Pd4AuCu (space group #123) by r2SCAN => length of lattice vector a 2.784 Å, cell parameter along the c axis 11.44 Å, density 12.85 g/cc, nearest-neighbor distance averaged over all atoms 2.690 Å, closest atom–atom distance 2.600 Å